Cs2TcF6 (P-3m1) | r2SCAN (remark: doubtful: the average over energy may be far from the value at the Fermi level itself, and can even change the other way) | density of states within about 0.2 eV of the Fermi energy 1.830 states/eV per atom
Ti4NbGa3 (I4/mmm), (100) surface plane, 8.7 Å film | r2SCAN | average nearest-neighbour interatomic distance 2.675 Å | film thickness (nucleus to nucleus) 7.073 Å | min. internuclear distance 2.638 Å
Cr8N (P42/mnm) | PBEsol | V/N 10.6 Å³ per atom
La2YScO6 (P21/c) | PBEsol | conduction-band effective mass 1.49 m0
Fe4Ni (R-3m) | PBEsol (remark: doubtful) | frequency of the lowest Γ-point optical mode (negative values denote imaginary frequencies) 104.4 cm⁻¹
Ga2AsSb (Pmn21), (010) surface, 16.7 Å film | r2SCAN | CBM depth below vacuum 4.23 eV
BaCaPb (P4/nmm), (101) surface plane, 4.4 Å film | WC | calculated bandgap 0.18 eV
Mg5Cd3S8 (P-4), Au on the Cd site (Au(Cd)) (site 1 of 2), 1 in 6 | r2SCAN | total magnetic moment per cell 1 μ_B | largest local spin magnetic moment μ_spin 0.295 μ_B